Computed values

crystal, space group, functional, formation energy [eV per atom]
La₃SiN, "Cmcm, orthorhombic", PBEsol, -0.9